| crystal | symmetry | system | method | ΔE_H (RPBE) [eV] | E_ads of CO (RPBE) [eV] | RPBE adsorption energy difference ΔE_H − ΔE_CO [eV] |
|---|---|---|---|---|---|---|
| USbAs | P4/nmm | (001) face | RPBE | 0.39 | -1.05 | 1.44 |